With r2SCAN, we obtain for Nb2CoRh [P4/mmm, no. 123] an avg. Bader charge (Nb) of 0.91 e, an avg. Bader charge (Co) of -0.79 e and an avg. Bader charge (Rh) of -1.04 e.
With r2SCAN, we obtain for BaLa2IrO6(O2) [P2/m] an avg. Bader charge (Ba) of 1.62 e, an avg. Bader charge (La) of 2.17 e, an avg. Bader charge (Ir) of 2.19 e and an avg. Bader charge (O) of -1.02 e.
Calculations on Mg2ZrCu [P4mm] with r2SCAN yield an avg. Bader charge (Mg) of 0.94 e, an avg. Bader charge (Zr) of -0.02 e and an avg. Bader charge (Cu) of -1.87 e.
Calculations on Tl3Mg2PaTe6 [C2/m, no. 12] with r²SCAN+rVV10 yield an avg. Bader charge (Tl) of 0.48 e, an avg. Bader charge (Mg) of 1.64 e, an avg. Bader charge (Pa) of 1.91 e and an avg. Bader charge (Te) of -1.10 e.
Calculations on Mg8Pt2Cu [Immm] with r2SCAN yield an avg. Bader charge (Mg) of 1.45 e, an avg. Bader charge (Pt) of -4.17 e and an avg. Bader charge (Cu) of -3.30 e.
Calculations on Y11Cu4In9 [Cmmm] with r2SCAN yield an avg. Bader charge (Y) of 1.49 e, an avg. Bader charge (Cu) of -1.36 e and an avg. Bader charge (In) of -1.21 e.
With r2SCAN, we obtain for YMg2Au4In [R-3m, no. 166] an avg. Bader charge (Y) of 1.83 e, an avg. Bader charge (Mg) of 1.59 e, an avg. Bader charge (Au) of -1.39 e and an avg. Bader charge (In) of 0.56 e.
Calculations on KZnCrTe3 [P21/m] with r²SCAN+rVV10 yield an avg. Bader charge (K) of 0.80 e, an avg. Bader charge (Zn) of 0.53 e, an avg. Bader charge (Cr) of 1.05 e and an avg. Bader charge (Te) of -0.79 e.
Calculations on LaAu2Ga3 [C2/m, no. 12] with r2SCAN yield an avg. Bader charge (La) of 1.56 e, an avg. Bader charge (Au) of -1.13 e and an avg. Bader charge (Ga) of 0.23 e.
With r2SCAN, we obtain for BaBr2·2H2O [C2/c, no. 15] an avg. Bader charge (Ba) of 1.65 e, an avg. Bader charge (O) of -1.26 e, an avg. Bader charge (H) of 0.60 e and an avg. Bader charge (Br) of -0.77 e.
With r2SCAN, we obtain for ScZrNiRu [F-43m, no. 216] an avg. Bader charge (Sc) of 1.51 e, an avg. Bader charge (Zr) of 1.46 e, an avg. Bader charge (Ni) of -1.10 e and an avg. Bader charge (Ru) of -1.88 e.
With r2SCAN, we obtain for Hf3Co2Ir [P4/mmm, no. 123] an avg. Bader charge (Hf) of 1.50 e, an avg. Bader charge (Co) of -1.30 e and an avg. Bader charge (Ir) of -1.90 e.